Simulation summary

HSE06 predicts that the (010) surface of La2CoAg in P21/m (11.1 Å film) has a computed bandgap energy of 0.00 eV.

HISS gives the (100) surface of Ca3Y in P4/nmm (9.4 Å film) a computed bandgap energy of 0.00 eV.

vdW-DF-cx gives a (1 1 0)-oriented orthorhombic iridium monosilicide surface (film thickness 9.8 Å) a computed bandgap energy of 0.00 eV.

optB88-vdW gives PtTeS₄ in #2 a computed bandgap energy of 0.32 eV.

SG4 predicts that AuAlSeS in #8 has a computed bandgap energy of 1.19 eV.

HSE06 predicts that a (11-20) film of CuCoS2 (about 12 Å thick (on the ordered crystal's own axes), with Zn for the outermost Co) has a computed bandgap energy of 0.00 eV.

LDA predicts that a (1 0 0)-oriented KLi₂SbSe₄ surface in #121 (film thickness 7.0 Å) has a computed bandgap energy of 1.68 eV.

LAK predicts that FeAl₂Cd₄ in #12 has a computed bandgap energy of 0.00 eV.